Simulation summary

r2SCAN+rVV10 with HSE06 band edges run on ordered GeSe0.25S0.75 in P-1, Ti_Ge defect, an ordered alloy, on the 2i site with 3 S neighbours at a mean 2.44 Å (remark: this method missed its lab check on levels) finished: 0–0 transition energy for electron capture starting from charge state +1 = 0.95 eV, lattice reorganization energy λ (e⁻ capture, initial q = +1) = 0.17 eV, average phonon energy for electron capture in charge state +1 = 31 meV, Huang–Rhys factor S (lower bound, electron capture, q = +1) = 5.4, classical ΔE_b for nonradiative electron capture at charge +1 = 0.91 eV, photoluminescence linewidth at room temperature for recombination of a conduction-band electron with the defect in charge state +1 = 0.23 eV
r2SCAN on HSE06 geometries run on MgO, Mn_Mg defect, charge 0, spin 5/2, about Oh symmetry, nucleus: O with 5 Mg at 2.06 to 2.11 Å and 1 Mn at 2.16 Å, 2.16 Å from the atom with the most spin, mean of 6 alike (remark: in a test radical the isotropic part was over 25% off the all-electron value) finished: isotropic ¹⁷O HFCC = -10.1 MHz, anisotropic ¹⁷O hyperfine coupling constant b (A∥ = a + 2b) = -1.25 MHz
RPBE//rev-vdW-DF2 run on reaction Hhfac* → hfac* + H* on Al/Cu-terminated η2-CuAl(001) (axes b < c < a), Hhfac: hexafluoroacetylacetone (enol), hfac: hexafluoroacetylacetonate (remark: the surface itself rearranges) finished: activation energy from the adsorbed reactant = 0.88 eV, E_TS relative to the gas-phase reactant = -0.61 eV
r2SCAN with semicore states run on amorphous phase of In-Ga-Zn-O with 2:1:3 cation stoichiometry, Zn atom (bonded to 4 O at 1.94 to 2.02 Å), defect-free, quenched sample 4 (remark: such values missed their lab check; a learned potential made the glass) finished: ⁶⁷Zn NMR quadrupolar coupling parameter C_Q = -7.9 MHz
r2SCAN+rVV10 run on polar orthorhombic Hf0.5Zr0.5O2 whose cation sites are 12.5% La and 6.25% Ti, with 3.12% of the O sites vacant to compensate, stress-free, one quasi-random Hf13Zr13La4Ti2O62 cell (remark: not checked against measurements) finished: Hill-averaged bulk modulus = 181 GPa, shear modulus (Voigt–Reuss–Hill average) = 79 GPa
PBEsol on HSE06 geometries run on hexagonal BN, Mg_B–H_i, at the measured lattice, charge +1, spin 1/2, about C1 symmetry, nucleus: N with 3 B at 1.44 to 1.45 Å, 2.42 Å from the atom with the most spin finished: ¹⁴N Fermi contact hyperfine constant = 4.79 MHz, dipolar hyperfine coupling T of ¹⁴N (A∥ = A_iso + 2T) = 2.47 MHz, e²Qq/h (¹⁴N) = 0.42 MHz, ∫(ρ↑ − ρ↓) dV over the atom's Voronoi cell = 0.043 electrons
transition-state theory on HSE06//r2SCAN+rVV10 with r2SCAN+rVV10's prefactor run on O monomer on bare InP(110) (remark: the same calculation in r2SCAN+rVV10 missed its lab check on barriers) finished: adatom hop rate per path along the second-easiest diffusion direction at 25 °C = 1.2e-29 s⁻¹, adatom hop rate per path along the second-easiest diffusion direction at 100 °C = 2.8e-21 s⁻¹, adatom hop rate per path along the second-easiest diffusion direction at 250 °C = 1e-11 s⁻¹, adatom hop rate per path along the second-easiest diffusion direction at 400 °C = 2e-06 s⁻¹
HSE run on AlN, Zn_Al–V_Al, charge -1, spin 3/2, about Cs symmetry, nucleus: N with 3 Al at 1.84 Å, 3.24 Å from the atom with the most spin finished: ¹⁴N Fermi contact hyperfine constant = 9.17 MHz, dipolar hyperfine coupling T of ¹⁴N (A∥ = A_iso + 2T) = 5.24 MHz, e²Qq/h (¹⁴N) = 1.92 MHz, asymmetry parameter of the electric-field-gradient (EFG) tensor = 0.01, ∫(ρ↑ − ρ↓) dV over the atom's Voronoi cell = 0.333 electrons, s-orbital spin population in the atom's PAW sphere = 0.014 electrons
r2SCAN+rVV10 run on Si0.5Ge0.5(100)-(2×1) with one Cl per dimer atom, etch step (*GeCl)(*Si)2SiCl + Cl(g) → (*Si)2SiCl2 + *GeCl• (Cl• breaking the Si-Ge dimer bond, from the Si side), at a site where one Si atom starts bonded to Cl at 2.05, Si at 2.35, Si at 2.36, Ge at 2.47 Å, 1.22 nm² cell (remark: one random arrangement of the alloy; without the halogen atom's spin-orbit coupling) finished: ΔZPE_ads (before reaction) = 0.01 eV, ΔZPE of reaction (separated reactants → product) = 0.04 eV
HSE run on Fe_Zr in free-standing monolayer 1T-ZrS2 (remark: such sites, shapes and spins missed their lab check) finished: net spin magnetic moment (q = 0) = 4 μ_B, nearest-neighbour Fe–S distance in charge state 0 = 2.37 Å, Bader charge of Fe for the defect in charge state 0 = 1.35 e, net spin magnetic moment (q = -1) = 5 μ_B, nearest-neighbour Fe–S distance in charge state -1 = 2.50 Å, Bader charge of Fe for the defect in charge state -1 = 1.43 e
PBE0-D3(BJ)/SMD//B3LYP-D4 run on aqueous oxidation of the Si-Si bond of SiH(OH)-SiH2 in the ring SiH(OH)(SiH2)5 (a cluster model of amorphous silicon) by H2O2, 3 further explicit waters, etchant at 1 mol/L, multistep oxidation (remark: this method missed its lab check) finished: ΔG‡(25 °C, largest rise from reactants or any earlier minimum) = 85.0 kJ/mol, log10 k (Eyring, per bond, k in s⁻¹, 25 °C, 1 M etchant) = -2.1
r²SCAN run on baddeleyite-type HfO2, Al_Hf–Cu_i, charge +2, atom: Cu with 4 O at 1.81 to 1.85 Å, 1 Al at 2.52 Å and 1 Hf at 2.67 Å, part of the defect finished: ground-state q_Bader(Cu) = 1.16 e
r²SCAN run on amorphous phase of In-Ga-Zn-O with 1:1:4 cation stoichiometry, O atom (bonded to 1 In, 1 Ga and 1 Zn; 3.15 Å from the defect) at an O vacancy (charge 0; the missing O was bonded to 3 Zn; nearest metals Zn at 1.6 Å, Zn at 1.7 Å, Zn at 2.1 Å, Zn at 3.0 Å and Zn at 3.0 Å) (remark: not checked against measurements; a learned potential made the glass; with the core hole its sign may differ) finished: initial-state O 1s core-level binding energy shift relative to the O average in the defect-free film = -0.38 eV, initial-state contribution to the O 1s binding energy shift, referenced to the same atom with no defect present = 0.21 eV
r²SCAN run on SiC in P63mc, W on Si's site at the Si core of the basal 30° Shockley partial, 4H polytype, Burgers vector 1/3⟨1-100⟩, line along ⟨11-20⟩, glide plane (0001), core structure: glide set, with its core atoms paired along the line, one defect per 12.3 Å of line (remark: not checked against measurements) finished: ε(+2/+1) − E_VBM,bulk at the core = 0.51 eV, ε(+1/0) − E_VBM,bulk at the core = 1.42 eV, Fermi level above the bulk VBM at which the defect in the bulk changes between charge states +2 and +1 = 0.76 eV, Fermi level above the bulk VBM at which the defect in the bulk changes between charge states +1 and 0 = 1.34 eV
ωB97X-D3(BJ) run on abstraction reaction OH + Sn(N(CH3)2)4 → Sn(CH3NCH2)(N(CH3)2)3 + H2O (gas phase) finished: ΔS of reaction at 1 bar and 298 K = 30.2 J/(mol K), zero-point vibrational energy contribution to the heat of reaction = -2.6 kJ/mol
DD-r2SCAN run on cubic Y2O3 in Ia-3, Ge on Y's site next to Ge on Y's site, in its lowest form at each charge (remark: its two charges lie on unlike sites or axes; not checked against measurements) finished: (0/+2) defect level above the top of the valence band = 4.20 eV, pressure coefficient of ε(+2/0) − E_V = 47 meV/GPa, pressure coefficient of the (+2/0) transition level relative to the conduction band, as depth below the CBM = -17 meV/GPa